formula, space group, case, method, remark, substitution energy E_sub [eV]
AlCNb2 MAX phase, -, "Pt-on-Nb substitution, 1 in every 16 substituted", GGA-PBEsol, -, 2.09
1T-titanium(IV) sulfide, -, "Se-on-S substitution, 1 in every 18 substituted", DFT-LDA, -, 0.57
CuF3Fr, "I4/mcm, #140", "Au-on-Cu substitution, 1 in every 6 substituted", r²SCAN, -, 1.77
GaIr7, "Fm-3m, #225", "Zn-on-Ga substitution, 1 in every 4 substituted", GGA-PBEsol, -, 0.39
MgBiO3, R3, "Be substituting for Mg (site 1 of 2), 1 in 8", PET-OMat-S (machine-learned potential), -, 1.79
BaGe7P12, "R-3, #148", "Te-on-P substitution (site 1 of 2), 1 in every 24 substituted", GGA-PBEsol, -, 1.21
SrZnBiF, P4/nmm, "Sn substituting for Bi, 1 in 8", HSE, -, 0.38
NaCl-type thorium monocarbide, -, "O-on-C substitution, 1 in every 16 substituted", optPBE-vdW, doubtful, -5.88
Ba5Hf4S13, "I4/mmm, #139", "Pb-on-Ba substitution (site 2 of 3), 1 in every 10 substituted", PET-OMat-S (machine-learned potential), -, 4.12
Hf2N2Zr, "R3m, #160", "C-on-N substitution (site 1 of 2), 1 in every 14 substituted", r²SCAN, -, 1.47
Mo3NbS6Se2, "Pm, #6", "As-on-Se substitution (next to 1 Mo and 2 Nb), 1 in every 4 substituted", HSE06+D3(BJ), -, 1.74
AsPd5Pt, "P4/mmm, #123", "Si-on-As substitution, 1 in every 4 substituted", SevenNet-l3i5 (machine-learned potential), -, -0.94
Ag2S4SiZn, "Pmn2_1, #31", "Ga-on-Si substitution, 1 in every 4 substituted", GGA-PBEsol, -, 0.67
delafossite AgAlO2, R-3m, "Cu substituting for Al, 1 in 7", WC, doubtful: it includes the strain energy of another functional's geometry, 6.74
cubic spinel zinc gallate, -, "Se-on-O substitution, 1 in every 16 substituted", DFT-LDA, doubtful: it includes the strain energy of another functional's geometry, 4.92
breyite (CaSiO3), P-1, "Cu substituting for Ca (site 3 of 3), 1 in 6", GGA-PBEsol, -, 6.82
BaCu2O2, I41/amd, "Ni substituting for Cu, 1 in 12", HSE, doubtful: it includes the strain energy of another functional's geometry, -0.28
NbS5Te3W3, "P3m1, #156", "As-on-S substitution (site 3 of 5), 1 in every 15 substituted", HSE06+D3(BJ), -, 1.70
rutile-type ruthenium oxide, -, "C-on-O substitution, 1 in every 16 substituted", BEEF-vdW, doubtful: it includes the strain energy of another functional's geometry, 3.69
AlB4Mg, "P6/mmm, #191", "Tl-on-Al substitution, 1 in every 4 substituted", DFT-LDA, doubtful: it includes the strain energy of another functional's geometry, 5.19
monoclinic tungstic oxide, "P2_1/c, #14", "Re-on-W substitution (site 1 of 2), 1 in every 8 substituted", r²SCAN, doubtful: it includes the strain energy of another functional's geometry, 3.00
CN5Nb4Ta2, "Pmm2, #25", "Sb-on-Ta substitution (next to 6 N), 1 in every 8 substituted", PET-OMAD-S (machine-learned potential), -, 5.38
Ba2CuSn4Zn3, "C222, #21", "Ge-on-Sn substitution (site 1 of 3), 1 in every 12 substituted", PET-MAD-S 1.6 (machine-learned potential), -, 0.24
rhombohedral lanthanum aluminum oxide, -, "K-on-La substitution, 1 in every 8 substituted", HSE, doubtful: it includes the strain energy of another functional's geometry, 10.34